First-principles data

* NiSi in Pnma, no. 62, B hopping between interstitial positions, at the highest saddle for diffusion in three dimensions, B next to 2 Ni and 2 Si: r2SCAN closest B-Ni contact 1.81 angstrom, closest B-Si contact 1.99 angstrom, d(B–nearest ideal Ni site) 1.35 angstrom, B jump distance 1.87 angstrom